compound	case	functional	remark	energy of segregation from the same kind of site in bulk TiSi2 to the most stable site (negative if bound) [eV]
Al in place of Si at the (131) twin boundary in C54-phase TiSi2	solute density 1.37 per nm², axis labels chosen so that a < b < c	RPBE	not checked against measurements	-0.21